## interstitial C near the interface of SiO2 on the polar faces of 4H-SiC, 6.1 Å into the 4H-SiC from interface 2, the C face, (000-1), of 4H-SiC against SiO2, bonded to 1 C + 2 Si at charge +2, bonded to 4 Si at charge -2
HSE06 results
remark: one site in one model; the defect moves or rebonds away from this site; this method missed its lab check
isotropic C-13 hyperfine coupling of the atom with the most spin (charge state -1): 40.7 MHz